Simulation summary

Within r2SCAN, Ruddlesden–Popper NaSmTiO$_{4}$ [P4/nmm, #129] is found to have an electron effective mass of 0.91 electron masses. Within r2SCAN+rVV10, ZnGaAlTe4 [I-4] is found to have an electron effective mass of 0.41 electron masses. Within r2SCAN+U, LiMnVO$_{4}$ [Cmcm, #63] is found to have an electron effective mass of 6.80 electron masses. Within r2SCAN, Ca(AsF$_{6}$)F [P-1, #2] is found to have an electron effective mass of 1.10 electron masses. Within r2SCAN, Na$_{2}$(OH)I [P2$_{1}$/m, #11] is found to have an electron effective mass of 0.35 electron masses. Li2InAlTe4 [I-4] was studied in r2SCAN+rVV10, where its electron effective mass equals 0.57 electron masses. Within r2SCAN+rVV10, K3VTe2Se2 [Fmm2] is found to have an electron effective mass of 1.30 electron masses. Zn2MnTe3 [P3m1] was studied in r2SCAN+rVV10, where its electron effective mass equals 1.30 electron masses. Within r2SCAN+rVV10, C$_{2}$H$_{10}$N$_{2}$Nd$_{2}$O$_{16}$S$_{4}$ [P-1, #2] is found to have an electron effective mass of 4.40 electron masses. Na2OsO5 [Cc] was studied in r2SCAN, where its electron effective mass equals 5.30 electron masses. Li$_{3}$PoO$_{3}$(OH) [P2$_{1}$/m, #11] was studied in r2SCAN+rVV10, where its electron effective mass equals 1.80 electron masses. Na$_{6}$CoS$_{4}$ [P6$_{3}$mc, #186] was studied in r2SCAN, where its electron effective mass equals 6.10 electron masses.